Computed values

1. a free-standing (001) film of 4 cation layers cut from monoclinic (P21/c) HfO2, in-plane lattice relaxed, with areas as cut, bare: r²SCAN+rVV10 (remark: not checked against measurements; the film left that phase as it relaxed, and what it became depends on the search) mean QTAIM charge of the cations in cation plane 1 from the surface (top and bottom averaged) 2.60 e, mean QTAIM charge of the cations in cation plane 2 from the surface (top and bottom averaged) 2.63 e
2. a free-standing (110) film of 8 cation layers cut from monoclinic (P21/c) ZrO2, at +3% biaxial strain, bare: r²SCAN+rVV10 (remark: not checked against measurements) mean QTAIM charge of the cations in cation plane 1 from the surface (top and bottom averaged) 2.60 e, mean QTAIM charge of the cations in cation plane 2 from the surface (top and bottom averaged) 2.65 e, mean QTAIM charge of the cations in cation plane 3 from the surface (top and bottom averaged) 2.67 e, mean QTAIM charge of the cations in cation plane 4 from the surface (top and bottom averaged) 2.67 e
3. a free-standing (101) film of 5 cation layers cut from tetragonal (P42/nmc) Hf0.5Zr0.5O2, indexed on a 3.6 × 3.6 × 5.2 Å cell, Hf and Zr in alternate planes, with 3 H2O taken up on each face per 45 Å² cell: r²SCAN+rVV10 (remark: not checked against measurements; it may have no barrier to the lower form; sensitive to the arrangement of H; only metastable) cation Bader charge averaged over cation layer 1 (layer 1 at the face with the higher vacuum level) 2.68 e, cation Bader charge averaged over cation layer 2 (layer 1 at the face with the higher vacuum level) 2.68 e, cation Bader charge averaged over cation layer 3 (layer 1 at the face with the higher vacuum level) 2.68 e, cation Bader charge averaged over cation layer 4 (layer 1 at the face with the higher vacuum level) 2.68 e, cation Bader charge averaged over cation layer 5 (layer 1 at the face with the higher vacuum level) 2.67 e